First-principles data

Task: estimate the r2SCAN result for MgCr6P4 (P-6m2).
Answer: Cr 3d PDOS per atom integrated over occupied states 5.1, band center ε_3d − E_F of occupied Cr states -2.32 eV, P 3p PDOS per atom integrated over occupied states 4.0 and band center ε_3p − E_F of occupied P states -4.41 eV

Q: What does r2SCAN give for La4PtIn12 (Im-3m)?
A: The La 5d PDOS per atom integrated over occupied states is 2.4, the band center ε_5d − E_F of occupied La states is -2.14 eV, the La 4f PDOS per atom integrated over occupied states is 0.1, the band center ε_4f − E_F of occupied La states is -1.21 eV, the Pt 5d PDOS per atom integrated over occupied states is 9.0 and the band center ε_5d − E_F of occupied Pt states is -3.48 eV.

Task: estimate the r2SCAN result for Zr2Nb4Al3C3 (C2/c).
Answer: C 2p PDOS per atom integrated over occupied states 3.2 and band center ε_2p − E_F of occupied C states -4.20 eV

Task: estimate the r²SCAN+rVV10 result for CsTl2PbCl5 (Immm).
Answer: Cs 5p PDOS per atom integrated over occupied states 6.0, Cs 5p-band center vs. VBM (occupied states) -7.86 eV, Tl 6s PDOS per atom integrated over occupied states 2.0, Tl 6s-band center vs. VBM (occupied states) -3.87 eV, Tl 6p PDOS per atom integrated over occupied states 0.7 and Pb 6s PDOS per atom integrated over occupied states 1.9

Task: estimate the r2SCAN result for TaPtCu (Imm2, No. 44).
Answer: Ta 5d PDOS per atom integrated over occupied states 4.1, band center ε_5d − E_F of occupied Ta states -3.12 eV, Pt 5d PDOS per atom integrated over occupied states 8.9, band center ε_5d − E_F of occupied Pt states -4.45 eV, Cu 3d PDOS per atom integrated over occupied states 9.7 and band center ε_3d − E_F of occupied Cu states -3.54 eV

Q: What does r2SCAN give for V4Ru4Rh5 (I4/m, No. 87)?
A: The V 3d PDOS per atom integrated over occupied states is 3.8, the band center ε_3d − E_F of occupied V states is -2.32 eV, the Ru 4d PDOS per atom integrated over occupied states is 7.2, the band center ε_4d − E_F of occupied Ru states is -2.99 eV, the Rh 4d PDOS per atom integrated over occupied states is 8.2 and the band center ε_4d − E_F of occupied Rh states is -3.35 eV.

Task: estimate the r2SCAN result for LaAg2F6 (C2/m, No. 12).
Answer: F 2p PDOS per atom integrated over occupied states 5.6 and band center ε_2p − E_F of occupied F states -3.66 eV

Q: What does r2SCAN give for CuInTiSe2S (Cmcm, No. 63)?
A: The Cu 3d PDOS per atom integrated over occupied states is 9.6, the band center ε_3d − E_F of occupied Cu states is -3.05 eV, the In 5s PDOS per atom integrated over occupied states is 1.7, the band center ε_5s − E_F of occupied In states is -3.66 eV, the In 5p PDOS per atom integrated over occupied states is 1.1 and the Ti 3d PDOS per atom integrated over occupied states is 2.7.

Q: What does r2SCAN give for YFeGe (I4/mmm, No. 139)?
A: The Y 4d PDOS per atom integrated over occupied states is 2.2, the band center ε_4d − E_F of occupied Y states is -2.03 eV, the Fe 3d PDOS per atom integrated over occupied states is 6.7, the band center ε_3d − E_F of occupied Fe states is -2.68 eV, the Ge 4s PDOS per atom integrated over occupied states is 1.4 and the band center ε_4s − E_F of occupied Ge states is -8.93 eV.

Task: estimate the r²SCAN+rVV10 result for BaLa2CuS4 (Cmcm, No. 63).
Answer: Ba 5p PDOS per atom integrated over occupied states 6.0, band center ε_5p − E_F of occupied Ba states -14.90 eV, La 5d PDOS per atom integrated over occupied states 2.0, La 4f PDOS per atom integrated over occupied states 0.2, band center ε_4f − E_F of occupied La states -3.56 eV and Cu 3d PDOS per atom integrated over occupied states 9.7

Task: estimate the r2SCAN result for Gd3Y5O12 (P1).
Answer: O 2p PDOS per atom integrated over occupied states 4.9 and O 2p-band center vs. VBM (occupied states) -1.52 eV

Task: estimate the r2SCAN result for La2RhSn6 (Amm2, No. 38).
Answer: La 5d PDOS per atom integrated over occupied states 2.2, band center ε_5d − E_F of occupied La states -1.99 eV, La 4f PDOS per atom integrated over occupied states 0.1, band center ε_4f − E_F of occupied La states -1.33 eV, Rh 4d PDOS per atom integrated over occupied states 8.5 and band center ε_4d − E_F of occupied Rh states -2.26 eV

Q: What does r2SCAN give for Nb4In2CN (P-3m1, No. 164)?
A: The C 2p PDOS per atom integrated over occupied states is 3.1, the band center ε_2p − E_F of occupied C states is -4.72 eV, the N 2p PDOS per atom integrated over occupied states is 3.9 and the band center ε_2p − E_F of occupied N states is -6.69 eV.

Task: estimate the r2SCAN result for YScMgAl (F-43m, No. 216).
Answer: Y 4d PDOS per atom integrated over occupied states 2.6, band center ε_4d − E_F of occupied Y states -1.63 eV, Sc 3d PDOS per atom integrated over occupied states 1.9, band center ε_3d − E_F of occupied Sc states -1.19 eV, Al 3p PDOS per atom integrated over occupied states 2.8 and band center ε_3p − E_F of occupied Al states -1.95 eV

Q: What does r2SCAN give for Ra2PbO4 (I4/mmm, No. 139)?
A: The Pb 6s PDOS per atom integrated over occupied states is 0.9, the Pb 6s-band center vs. VBM (occupied states) is -6.61 eV, the Pb 6p PDOS per atom integrated over occupied states is 0.9, the Pb 6p-band center vs. VBM (occupied states) is -2.99 eV, the O 2p PDOS per atom integrated over occupied states is 5.2 and the O 2p-band center vs. VBM (occupied states) is -1.22 eV.

Q: What does r2SCAN give for Sr2CuAu6Si (R-3m, No. 166)?
A: The Cu 3d PDOS per atom integrated over occupied states is 9.8, the band center ε_3d − E_F of occupied Cu states is -2.85 eV, the Au 5d PDOS per atom integrated over occupied states is 9.8, the band center ε_5d − E_F of occupied Au states is -4.84 eV, the Si 3p PDOS per atom integrated over occupied states is 3.4 and the band center ε_3p − E_F of occupied Si states is -4.40 eV.